cubic W (#223), K impurity by r²SCAN (remark: this method missed its lab check on differences between solutes) -> equilibrium Ea for diffusion via vacancies, from the ground-state site 5.45 eV
hexagonal Ti (#194), Ca impurity by PBEsol on r2SCAN geometries (remark: the same calculation in r2SCAN missed its lab check on differences between solutes; this route is in doubt) -> equilibrium Ea for diffusion via vacancies, from the ground-state site 2.44 eV